{"compound": "CHI3", "space_group": "P63", "system": "at 8 GPa", "method": "LDA", "hole eff. mass (directional harmonic avg.) [m0]": 0.446}
{"compound": "C₃H₂₀N₄O₁₀", "space_group": "Fmm2", "system": "at p = 4 GPa", "method": "rVV10", "remark": "doubtful", "hole eff. mass (directional harmonic avg.) [m0]": 5.097}
{"compound": "Al₅GaN₅As", "space_group": "P1", "system": "-2.4% (001) biaxial strain", "method": "GGA-PBEsol", "hole eff. mass (directional harmonic avg.) [m0]": 0.757, "E_strain [meV atom⁻¹]": 12.57, "average in-plane stress (tensile positive) [GPa]": -7.028}
{"compound": "BaCaZr₂O₆", "space_group": "Amm2", "method": "SCAN", "remark": "doubtful", "hole eff. mass (directional harmonic avg.) [m0]": 1.785}
{"compound": "LaFCl₂", "space_group": "R3m", "system": "+1.5% strain along the [11̄00] axis, no transverse cell relaxation", "method": "PBEsol+D3", "remark": "doubtful: it relaxed to a cell whose proportions differ from the given one's by over 8%", "hole eff. mass (directional harmonic avg.) [m0]": 0.945, "E_strain [meV atom⁻¹]": 1.904, "σ_uniaxial (tensile > 0) [GPa]": 1.818}
{"compound": "C3HClTe3", "space_group": "P21/c", "system": "at 4 GPa", "method": "rVV10", "remark": "doubtful", "hole eff. mass (directional harmonic avg.) [m0]": 1.139}
{"compound": "AuBiO₂", "space_group": "C2/m", "method": "r²SCAN", "remark": "doubtful", "hole eff. mass (directional harmonic avg.) [m0]": 1.573}
{"compound": "Pb₂ZrTiO₆", "space_group": "Pmm2", "system": "+1.5% equibiaxial strain in (001), other strain components zero", "method": "r²SCAN+rVV10", "remark": "doubtful", "hole eff. mass (directional harmonic avg.) [m0]": 0.577}
{"compound": "Mg₂SnO₄", "space_group": "C2/m", "system": "+0.75% uniaxial strain parallel to [100]", "method": "GGA-PBEsol", "remark": "doubtful", "hole eff. mass (directional harmonic avg.) [m0]": 2.640}
{"compound": "MgPbZn₂Te₄", "space_group": "Amm2", "method": "GGA-PBEsol", "remark": "doubtful: the gap is so narrow that the bands may be inverted", "hole eff. mass (directional harmonic avg.) [m0]": 0.427}
{"compound": "GeS₂", "space_group": "P4₂/nmc", "system": "at p = 3 GPa", "method": "mTASK", "hole eff. mass (directional harmonic avg.) [m0]": 1.179}
{"compound": "Sr3AsClBr2", "space_group": "P4/mmm", "method": "r²SCAN", "hole eff. mass (directional harmonic avg.) [m0]": 0.417}
{"compound": "Cd₂SbPO₆", "space_group": "Cmcm", "method": "r²SCAN", "hole eff. mass (directional harmonic avg.) [m0]": 3.669}
{"compound": "C₇H₃ClN₂O₂", "space_group": "P1̄", "system": "at p = 1.5 GPa", "method": "HSE06+D3(BJ)", "remark": "doubtful", "hole eff. mass (directional harmonic avg.) [m0]": 3.173}
{"compound": "MgSn₃O₄", "space_group": "I4mm", "method": "r²SCAN+D3(BJ)", "hole eff. mass (directional harmonic avg.) [m0]": 1.571}
{"compound": "MgCd3Te4", "space_group": "I-42m", "system": "+1.5% biaxial strain in the (110) plane", "method": "GGA-PBEsol", "hole eff. mass (directional harmonic avg.) [m0]": 0.211, "E_strain [meV atom⁻¹]": 2.770, "average in-plane stress (tensile positive) [GPa]": 0.942}
{"compound": "MgHgZn₈Se₆Te₄", "space_group": "C2", "method": "SOGGA", "hole eff. mass (directional harmonic avg.) [m0]": 0.188}
{"compound": "Pb₅ZnSe₆", "space_group": "C2/m", "system": "+1% uniaxial strain parallel to [001]", "method": "r²SCAN", "hole eff. mass (directional harmonic avg.) [m0]": 0.318, "E_strain [meV atom⁻¹]": 0.408, "σ_uniaxial (tensile > 0) [GPa]": 0.499}
{"compound": "CsKAu₂Cl₈", "space_group": "C2", "system": "+3% shear deformation between [010] and [001]", "method": "r²SCAN", "remark": "doubtful", "hole eff. mass (directional harmonic avg.) [m0]": 6.577}
{"compound": "Ca₃Ga₃Si₂SbO₁₄", "space_group": "P321", "system": "-1.5% (0001) biaxial strain", "method": "GGA-PBEsol", "remark": "doubtful", "hole eff. mass (directional harmonic avg.) [m0]": 5.561}
{"compound": "karrooite (MgTi2O5)", "space_group": "Cmcm", "method": "GGA-PBEsol", "hole eff. mass (directional harmonic avg.) [m0]": 1.049}
{"compound": "ZnSe", "space_group": "P4₂/mnm", "system": "+1.5% (100) biaxial strain", "measured": "unstrained ZnSe (zincblende, F-43m): hole mass 0.6 m_e (300 K)", "method": "r²SCAN", "hole eff. mass (directional harmonic avg.) [m0]": 0.377, "E_strain [meV atom⁻¹]": 2.594, "average in-plane stress (tensile positive) [GPa]": 1.139}
{"compound": "K₂SiAsP", "space_group": "Ima2", "method": "LAK", "hole eff. mass (directional harmonic avg.) [m0]": 0.977}
{"compound": "Na₄MgSi₂Se₆", "space_group": "C2", "system": "-1% uniaxial strain parallel to [100]", "method": "MS1", "remark": "doubtful", "hole eff. mass (directional harmonic avg.) [m0]": 1.487}
{"compound": "AgGa₂PSe₂", "space_group": "I4̄m2", "method": "r²SCAN+rVV10", "hole eff. mass (directional harmonic avg.) [m0]": 0.244}
{"compound": "GeP", "space_group": "Cmc2₁", "system": "same cell size and shape as SiP", "method": "r²SCAN+D3(BJ)", "hole eff. mass (directional harmonic avg.) [m0]": 0.630}
{"compound": "NaHS", "space_group": "Aem2", "system": "same cell size and shape as AgHS", "method": "rev-vdW-DF2", "hole eff. mass (directional harmonic avg.) [m0]": 1.100}
{"compound": "SnWO₅", "space_group": "C2", "system": "+1% uniaxial strain parallel to [010]", "method": "r²SCAN", "hole eff. mass (directional harmonic avg.) [m0]": 3.122, "E_strain [meV atom⁻¹]": 0.455, "σ_uniaxial (tensile > 0) [GPa]": 1.474}
{"compound": "As₂S₂Se", "space_group": "R3m", "method": "rev-vdW-DF2", "remark": "doubtful", "hole eff. mass (directional harmonic avg.) [m0]": 0.559}
{"compound": "RbSc₂TlSe₄", "space_group": "P6̄m2", "method": "rSCAN", "hole eff. mass (directional harmonic avg.) [m0]": 0.590}
{"compound": "PbMoO4", "space_group": "I41/amd", "method": "r²SCAN+rVV10", "hole eff. mass (directional harmonic avg.) [m0]": 0.590}
{"compound": "ZrGeO₄", "space_group": "I4̄m2", "method": "mBJ", "hole eff. mass (directional harmonic avg.) [m0]": 5.115}